According to r2SCAN meta-GGA, a P-for-O substitution (PO) (next to 2 Ru) in RuWO₅ in Pmma, orthorhombic (1 in 20) has a lattice parameter a of 6.913 Å, a b-axis lattice constant of 3.833 Å, a unit-cell edge length c of 6.201 Å, an average bond length at the dopant site (2 nearest neighbors) of 2.032 Å and a relative change in volume per atom of 3.208 %.
According to r2SCAN meta-GGA, W2TiSi2C5 in P3m1 has a DOS near E_F (about ±0.4 eV) of 0.399 states/eV per atom.
At the SevenNet-l3i5 (machine-learned potential) level, a S-for-N substitution (SN) (site 1 of 3) in Hf₂Zr₄CN₅ in Pmmm, orthorhombic (1 in 20) shows a ΔE_sub of 1.85 eV.
At the vdW-DF3-opt1 level, the (110) V₈Au surface in I4/mmm, tetragonal (6.3 Å film) shows a DOS near E_F (about ±0.2 eV) of 1.754 states/eV per atom.
According to r2SCAN meta-GGA, the (110) IrPdCuGa surface in F4̄3m, cubic (8.4 Å film) has a work function Φ of 4.97 eV.
At the r2SCAN meta-GGA level, the neutral Ir self-interstitial (Irᵢ) in CaTi₂Ir₃ in P4/mmm, tetragonal (54-atom cell) shows a maximum host-atom displacement of 1.187 Å.
At the HSE06 hybrid DFT level, the (110) surface of RuPtNi2Al2 in P4mm (5.9 Å film) shows a work function Φ of 4.90 eV.
According to PBEsol+D3(BJ), the (112̄0) KBiS₂ surface in P3̄m1, trigonal (8.1 Å film) (remark: doubtful: it includes the strain energy of another functional's geometry) has a γ_surf of 0.70 J m⁻².
At the MS-B86bl level, an Au-for-Rh substitution (Au_Rh) in VRh₂Ga in P4/mmm, tetragonal (1 in 16) shows a DOS near E_F (about ±0.4 eV) of 0.595 states/eV per atom.
According to HSE06 hybrid DFT, Ta₃W₃B₄ in C2, monoclinic has a DOS near E_F (about ±0.4 eV) of 0.258 states/eV per atom.
According to r2SCAN meta-GGA, a (100)-oriented film of NbRh₅ (about 8 Å thick, with Hf for the outermost Nb) has a work function Φ of 4.61 eV.
At the DFT-LDA level, neutral interstitial H (Hᵢ) in MoSTe in P3m1, trigonal (36-atom cell) (remark: doubtful) shows a M_tot per cell of 0.000 Bohr magnetons and a max. atomic spin moment m_s of 0.000 Bohr magnetons.